Calculated properties

Crystal & Symmetry & System & Theory & Remark & Result \\
\hline
gas-phase dissociative ionization e⁻ + Zr(NMe2)(OH) → Zr(NMe2) + OH⁺ + 2 e⁻ & - & - & B2GP-PLYP-D3(BJ)//ωB97X-D3(BJ) & not checked against measurements; a ground state's spin is unsure & thermochemical onset at 0 K 18.38 eV \\
GaAl7N8 & Cm & interstitial W, an ordered alloy, in the growth that favours it most, with chemical potentials relative to the elements of 0 eV for W & r2SCAN with HSE06 band edges & a lower state may be missing; an unsure finite-size correction; not checked against measurements & formation energy at the VBM for charge state +6 1.54 eV; formation energy at the VBM for charge state +5 1.24 eV; formation energy at the VBM for charge state +4 1.47 eV; formation energy at the VBM for charge state +3 2.78 eV \\
O-precovered Ru(0001) (0.25 ML, hcp sites, 2×2) & - & Si atom (in Cl4Si2; bonded to 2 Cl and Si, and to 2 Ru of the surface) of reacted Si2Cl6 (split into Cl4Si2 (on O and Ru) and 2 × Cl (on Ru)), 0.99 nm⁻² coverage & PBEsol ΔSCF on r2SCAN+rVV10 geometries & its lab check passed, but had no case like this; other products may be lower & Si 2p3/2 core-level binding energy relative to E$_F$ (calibrated against one experimental peak) 100.65 eV \\
gas-phase reaction InMe3 → InMe2 + Me & - & - & CCSD(T)//PBE0-D3(BJ) & not checked against measurements & BDE_298 265.6 kJ/mol \\
amorphous TiO2 with 4.1 OH per nm² & - & reaction O-[C4H12NSi]* + MoCl5 → O-MoCl4* + [C4H12NSi]Cl* at a full inhibitor layer of bis(dimethylamino)dimethylsilane (bound by SiMe2(NMe2)2 + H* → SiC4H12N* + C2H7N; 2.0 per nm²), 1.46 nm² cell, gas at 10 Pa & transition-state theory on r2SCAN+rVV10 & not checked against measurements; one patch of a glass that a learned potential made; the adsorbed precursor is ionized, so this holds only at about one per cell; the product can fall back, so it assumes a further step that takes 1 s; with estimated vibrations & log10 of the site-normalised net rate (s⁻¹) at 250 °C, parallel reactions not considered -5.7; log10 of the site-normalised net rate (s⁻¹) at 400 °C, parallel reactions not considered -7.6; log10 of the site-normalised net rate (s⁻¹) at 550 °C, parallel reactions not considered -8.8 \\
β-Ga2O3 (C2/m) with Mo on 8.33% of the Ga sites (3.2×10²¹ cm⁻³) & - & periodic array of neutral dopants, site beside 6 O, at the undoped r2SCAN lattice, no spin-orbit coupling & LAK on r2SCAN geometries & not checked against measurements & mean energy of the minority-spin Mo d level in the conduction band (above the valence band edge) 5.83 eV; bottom of the minority-spin Mo d level in the conduction band (above the valence band edge) 5.40 eV; top of the minority-spin Mo d level in the conduction band (above the valence band edge) 6.26 eV; occupation of the minority-spin Mo d state in the CB 0.0 %; share on Mo of the minority-spin Mo d level in the conduction band 75 % \\
amorphous oxide with a metal composition of In:Ga:Zn = 5:1:6 & - & O atom (bonded to 2 In, 1 Ga and 1 Zn; 3.99 Å from the defect) at interstitial H (charge -1; as H on metal; nearest metals In at 2.1 Å, In at 2.2 Å, In at 2.2 Å, In at 2.9 Å and Zn at 2.9 Å) & r²SCAN & not checked against measurements; a learned potential made the glass; usually not the lowest form at this charge; without the cell's charged background, about 0.2 eV higher per unit of positive charge; with the core hole its sign may differ & initial-state ΔBE(O 1s) vs. the O mean in the defect-free film -0.01 eV; O 1s binding energy shift in the initial-state approximation, relative to the same atom without the defect -0.10 eV \\
beta-silicon nitride & - & As replacing N (As$_\text{N}$), 3-fold Si-coordinated N site, mean distance 1.74 Å, total magnetic moment 1 μB for q = -1 and 0 μB for q = -2, metastable configuration for q = -1 & r²SCAN & one charge is never the lowest (negative U); this method missed its lab check & (−1/−2) level relative to the valence band maximum 3.01 eV; (−1/−2) level's depth below the conduction band minimum 1.98 eV \\
surface reaction CH$_3$NCH$_2$O_ads → CH$_3$NCHO_ads + H_ads on single-crystal Cu(111) & - & - & harmonic transition-state theory on RPBE//rev-vdW-DF2 & - & decadic logarithm of the forward rate coefficient in s⁻¹ at 200 °C 7.8; decadic logarithm of the forward rate coefficient in s⁻¹ at 300 °C 8.9; decadic logarithm of the forward rate coefficient in s⁻¹ at 400 °C 9.7; log10 of the reverse rate constant in s⁻¹ at 300 °C, per site at unit coverages -1.7 \\
rutile TiO2 with 1 Al for Ti and 1 V for Ti in 16 formula units & - & lowest arrangement found, stress-free, space group Cm, the ideal rutile cell's axes a ≤ b & r2SCAN+rVV10 & this method missed its lab check; the cell is polar, so this may be a frozen ferroelectric's response; undoped rutile TiO2 comes out much too soft & soft TO mode frequency for E ∥ a 85 cm⁻¹; polar soft-mode frequency ω$_{SM}$ along b 85 cm⁻¹; soft-mode wavenumber along c 84 cm⁻¹; fraction of the a-axis ionic permittivity due to the soft mode 0.37; b-axis soft-mode contribution normalized to the b-axis ionic dielectric constant 0.37; proportion of the ionic dielectric response along c arising from the soft phonon 0.26 \\
CH$_4$ on amorphous HfO$_2$ with 6.7 OH/nm² & - & coverage 0.84 × 10¹⁴ cm⁻², molecular state & HSE06-D3//r2SCAN+rVV10 & not checked against measurements; one small patch, and a learned potential made the glass & adsorbate binding energy E$_b$ (more negative = stronger binding) -0.34 eV \\
In-Ga-O in the amorphous phase (In:Ga at. ratio 1:5) & - & Ga atom (bonded to 5 O at 1.90 to 1.98 Å), quenched structure 1, no defects & HSE06 on r2SCAN geometries & such values missed their lab check; a learned potential made the glass & gallium-71 quadrupolar coupling C_Q 13.9 MHz \\
gaseous LaF3⁻ & - & doublet, anion of: lanthanum trifluoride & ωB97X-D3(BJ) & - & Hirshfeld atomic charge of La 0.31 e; Hirshfeld charge per F atom -0.44 e; Hirshfeld N$_α$ − N$_β$ for the La atom 0.98; Hirshfeld ρ$_s$ per F atom 0.01 \\
amorphous Ga-Zn oxide (Ga:Zn = 2:1) & - & Ga atom (bonded to 4 O; 2.89 Å from the defect) at interstitial H (charge -1; as H on metal; nearest metals Ga at 1.6 Å, Zn at 1.8 Å, Ga at 2.9 Å, Ga at 3.2 Å and Zn at 3.2 Å) & r²SCAN & not checked against measurements; a learned potential made the glass; usually not the lowest form at this charge; includes a lasting rearrangement of the glass; without the cell's charged background, about 0.2 eV higher per unit of positive charge; with the core hole its sign may differ & initial-state ΔBE(Ga 1s) vs. the Ga mean in the defect-free film 0.30 eV; Ga 1s binding energy shift in the initial-state approximation, relative to the same atom without the defect -0.04 eV \\
Heusler CuNi$_2$Sb & - & geometry optimized at the r²SCAN level & PBEsol & the lattice has imaginary phonons at 295 K in one or more functionals & ρ₀λ figure of merit in the constant-mean-free-path approximation 7.64 ×10⁻¹⁶ Ω m² \\
otherwise H-saturated Ge(001)(2×1) & - & reaction AsH2C(CH3)3(g) → AsHC(CH3)3* + H* (dissociative adsorption) at the two atoms of one dimer (bare Ge and bare Ge), surface cell area 2.56 nm² & transition-state theory on HSE06-D3(BJ)//r2SCAN+rVV10 & r2SCAN+rVV10 missed its lab check on barriers & log10(k/s⁻¹) from the adsorbed state at 300 °C 7.3; log10(k/s⁻¹) from the adsorbed state at 400 °C 8.1; log10(k/s⁻¹) from the adsorbed state at 500 °C 8.7 \\